We ran r2SCAN+rVV10 on the reaction [C5H7O2]* + HfCp2Me2 → Me* + [C5H7O2]Hf(C5H5)2Me* (HfCp2Me2 = bis(cyclopentadienyl)dimethylhafnium) at a full inhibitor layer of acetylacetone (enol) (bound by Hacac + OH* → C5H7O2* + H2O; 3.3 per nm²), less one molecule per cell, on amorphous HfO2 film surface with an areal OH density of 6.7/nm² (1.19 nm² cell) (remark: an unconfirmed saddle; one patch of a glass that a learned potential made) and found that its atoms-in-molecules (AIM) charge of the reacting O atom at the transition state is -1.29 e and its atoms-in-molecules (AIM) charge of the reacting C atom at the transition state is -0.57 e.
We ran r2SCAN+rVV10 on the reaction O-H* + Mo(MeCp)(CO)2(NO) → O-Mo(CO)2(NO)* + MeCpH (Mo(MeCp)(CO)2(NO) = dicarbonyl(methylcyclopentadienyl)(nitrosyl)molybdenum) on Cu2O(100) with 5.6 bridging OH per nm² (a model of copper's native oxide) (1.43 nm² cell) and found that its atoms-in-molecules (AIM) charge of the reacting O atom at the transition state is -1.17 e, its atoms-in-molecules (AIM) charge of the reacting H atom at the transition state is 0.39 e and its atoms-in-molecules (AIM) charge of the reacting Mo atom at the transition state is 1.64 e.
We ran r2SCAN+rVV10 on the reaction O-[C5H15N2Si]* + MoCl5 → O-MoCl4* + [C5H15N2Si]Cl at a full inhibitor layer of tris(dimethylamino)(methyl)silane (bound by SiMe(NMe2)3 + H* → SiC5H15N2* + C2H7N; 1.4 per nm²) on amorphous SiO2 with 4.1 OH per nm² (1.45 nm² cell) (remark: one patch of a glass that a learned potential made; the slab has a lower form) and found that its atoms-in-molecules (AIM) charge of the reacting O atom at the transition state is -1.52 e, its atoms-in-molecules (AIM) charge of the reacting Si atom at the transition state is 3.05 e, its atoms-in-molecules (AIM) charge of the reacting Mo atom at the transition state is 2.01 e and its atoms-in-molecules (AIM) charge of the reacting Cl atom at the transition state is -0.68 e.
We ran r2SCAN+rVV10 on the reaction O-H* + O-AlEt2* → (O)2AlEt* + C2H6 (later ligand exchange; following O-H* + AlEt3 → O-AlEt2* + C2H6; the grafted Al is bonded to one O and one OH of the surface) on hydroxylated (0001) surface of α-Al2O3 with a bridging OH density of 15.3 nm⁻² (1.37 nm² cell) and found that its Bader partial charge of the reacting oxygen atom at the transition state is -1.57 e, its Bader partial charge of the reacting hydrogen atom at the transition state is 0.41 e, its Bader partial charge of the reacting aluminum atom at the transition state is 2.50 e and its Bader partial charge of the reacting carbon atom at the transition state is -0.52 e.